{"compound": "rock-salt SrSe", "space_group": "Fm-3m", "system": "As on Se's site, in the growth that favours it most", "method": "r2SCAN+rVV10 with HSE06 band edges", "formation energy (EF = Eg/2) [eV]": 0.71}
{"compound": "SrCa5O6", "space_group": "C2/m", "system": "interstitial H, in the growth that favours it most", "method": "r2SCAN with HSE06 band edges", "formation energy (EF = Eg/2) [eV]": 1.47}
{"compound": "Ta2Sb2S7", "space_group": "Imm2", "system": "arsenic substitutional on sulfur, Wyckoff position 4d (0, 0.31, 0.18), growth conditions most favorable for the defect", "method": "r2SCAN+rVV10 with HSE06 band edges", "formation energy (EF = Eg/2) [eV]": 0.29}
{"compound": "Hg2ZnS3", "space_group": "Cmc21", "system": "Eu on Hg's site, in the growth that favours it most", "method": "r2SCAN with HSE06 band edges", "formation energy (EF = Eg/2) [eV]": 0.78}
{"compound": "CuInGeSe4", "space_group": "I-4", "system": "copper vacancy, in the growth limit that most favours this defect", "method": "r2SCAN+rVV10 with HSE06 band edges", "formation energy (EF = Eg/2) [eV]": 0.02}
{"compound": "Te4O9", "space_group": "R-3", "system": "nitrogen substitutional on oxygen, at (0.03, 0.77, 0.55), Wyckoff 18f, μi from equilibrium with the crystal's decomposition phases", "method": "r2SCAN+rVV10 with HSE06 band edges", "remark": "further charges may be stable", "formation energy (EF = Eg/2) [eV]": 4.39}
{"compound": "LiMg2RuH7", "space_group": "P63/mmc", "system": "ruthenium antisite on the magnesium site, host decomposition products as atomic reservoirs", "method": "r2SCAN with HSE06 band edges", "remark": "further charges may be stable", "formation energy (EF = Eg/2) [eV]": 4.32}
{"compound": "KNaS", "space_group": "Pnma", "system": "sulfur interstitial, in the growth limit that most favours this defect", "method": "r2SCAN with HSE06 band edges", "remark": "further charges may be stable", "formation energy (EF = Eg/2) [eV]": 0.93}